DFT results

Crystal & System & Functional & Remark & Change in adsorption energy from the clean surface (positive if weaker) [eV] \\
\hline
TiF4 on Al-precovered (17.1 nm⁻²), Al-terminated Al3Ti(110) & 1.4 nm² of surface per periodic cell & rev-vdW-DF2 & this method missed its lab check on clean surfaces; it binds differently on the clean surface & 1.94 \\